* 4H-silicon carbide (P6_3mc), substitutional iodine on the carbon site (I(C)), 4H polytype, hexagonal (h) C site, charge +3, no free-carrier scattering, 1e20 defects/cm³, averaged over directions: HSE06 (partly with r2SCAN force constants) + T-matrix and Boltzmann transport (remark: the same calculation in r2SCAN missed its lab check on dopants that give free carriers; from a small supercell, whose images affect the defect strongly) lattice thermal conductivity at 300 K (with only the defect's mass change) 159 W/(m K)